r²SCAN with HSE06's shift gives amorphous Ge13Si32Te55 (remark: a learned potential made the glass) a refractive index (1550 nm) of 3.425. r²SCAN with HSE06's shift predicts that amorphous As29Se71 (remark: a learned potential made the glass) has a refractive index (1550 nm) of 2.758. r²SCAN with HSE06's shift predicts that amorphous Ge41Si27Te32 (remark: a learned potential made the glass) has a refractive index (1550 nm) of 4.450. r²SCAN with HSE06's shift predicts that amorphous Ge29Si19Se52 (remark: a learned potential made the glass) has a refractive index (1550 nm) of 2.898. r²SCAN with HSE06's shift predicts that amorphous Si17Te83 (remark: a learned potential made the glass) has a refractive index (1550 nm) of 3.930. r²SCAN with HSE06's shift gives amorphous Ge31Te21Se48 (remark: a learned potential made the glass) a refractive index (1550 nm) of 2.854. r²SCAN with HSE06's shift gives amorphous Ga17Ge23Se60 (remark: a learned potential made the glass) a refractive index (1550 nm) of 2.681. r²SCAN with HSE06's shift gives amorphous As9Sb36Se55 (remark: a learned potential made the glass) a refractive index (1550 nm) of 3.362. r²SCAN with HSE06's shift gives amorphous Si22Ge20Te58 (remark: a learned potential made the glass) a refractive index (1550 nm) of 3.634. r²SCAN with HSE06's shift predicts that amorphous Si14Te24Se18S44 (remark: a learned potential made the glass) has a refractive index (1550 nm) of 2.793. r²SCAN with HSE06's shift predicts that amorphous Sn6Ge28Te45Se21 (remark: a learned potential made the glass) has a refractive index (1550 nm) of 4.084. r²SCAN with HSE06's shift predicts that amorphous As12Sb19Te38Se31 (remark: a learned potential made the glass) has a refractive index (1550 nm) of 4.041. r²SCAN with HSE06's shift predicts that amorphous Ge49S51 (remark: a learned potential made the glass) has a refractive index (1550 nm) of 3.155. r²SCAN with HSE06's shift predicts that amorphous In18Ge33Te49 (remark: a learned potential made the glass) has a refractive index (1550 nm) of 4.254. r²SCAN with HSE06's shift predicts that amorphous Si45Ge22Se33 (remark: a learned potential made the glass) has a refractive index (1550 nm) of 3.337. r²SCAN with HSE06's shift predicts that amorphous Ge21Te12Se47S20 (remark: a learned potential made the glass) has a refractive index (1550 nm) of 2.560.